Simulation summary

Formula  Space group  Case  Functional  Remark  Density of states within about 0.4 eV of the Fermi energy [states/eV per atom]
Pt1 S1 Se1  -  As_S center in a sheet, with 12.5% arsenic  PBEsol  -  0.338
Al4P3Sb  R3m  Ge substituting for Al (site 4 of 4), 1 in 16  optB88-vdW  -  0.105
Al1 C1 N2 Ti4  No. 156  -  revPBE  -  0.346
N2 Ti1 W1  No. 187  -  PBEsol  -  0.239
S3 Se1 Ta1 W1  No. 156  neutral V_Se center, simulation box of 24 atoms  r2SCAN+D3(BJ)  doubtful  0.382
Cd4 S3 Te1  No. 166  Ga_Cd center (next to 6 S), sublattice concentration 1/16  r2SCAN  -  0.115
S4 Ta1 W1  No. 164  As_S center (site 4 of 4), with 12.5% arsenic  r2SCAN+D3(BJ)  -  0.336
C1 Ge1 Si2  No. 156  B_C center, sublattice concentration 1/9  GFN1-xTB (tight binding)  -  0.104